Within PBEsol, the (010) surface of Au3In2Sb in C2/m (5.2 Å film) (remark: doubtful) is found to have a density of states within about 0.2 eV of the Fermi level of 0.359 states/eV per atom. Within r2SCAN, Sb4P3Cl3 in Pm (remark: doubtful: it includes the strain energy of another functional's geometry) is found to have a formation energy of -0.2 eV/atom. Within PBE+D3(BJ), Ag_{Cu} in Sn3CuAu2 in P6_3/mcm (16.7% Ag) is found to have a density of states within about 0.4 eV of the Fermi level of 0.369 states/eV per atom. Within r2SCAN+SOC, Sn_{Si} in Ir2YSi2 in I4/mmm (1 in 10) (remark: doubtful: it includes the strain energy of another functional's geometry) is found to have a substitution energy of 2.0 eV. the ordered GeS0.4Te0.6(010) surface in Cm (6.0 Å film) was studied in PBEsol, where its ionization energy equals 4.8 eV. The (11-20) surface of TaNbC2 in P-6m2 (7.4 Å film) was studied in LDA (remark: doubtful: it includes the strain energy of another functional's geometry), where its surface energy equals 2.7 J/m2. Within r2SCAN, the (001) surface of Mg2LaNi in Cmcm (16.5 Å film) is found to have a work function of 3.3 eV. GeSb2Te4 in R3m was studied in HSE06, where its calculated smallest direct gap equals 0.421 eV. Ge substituting for B (next to 6 B) in B6As in R-3m (1 in 24) was studied in PBE, where its substitution energy equals 3.0 eV. A neutral Si vacancy (site 4 of 5) in Ge3Si5 in Cm (32-atom cell) was studied in PBE, where its mean outward shift of the defect site's first shell of neighbours equals -0.262 Å and its largest shift of a host atom equals 0.349 Å. Within LDA, the (10-10) surface of wurtzite InAs in P63mc (7.5 Å film) (remark: doubtful: it includes the strain energy of another functional's geometry) is found to have a surface energy of 0.5 J/m2. When InAs (F-43m) is measured, the surface energy is 0.43 J/m² (single crystal, (110) face, indentation). A neutral Te vacancy in K4SnTe4 in P-43m (36-atom cell) was studied in HSE06+D3(BJ), where its calculated widest gap near the Fermi level equals 1.138 eV and its calculated gap between filled and empty levels equals 1.138 eV.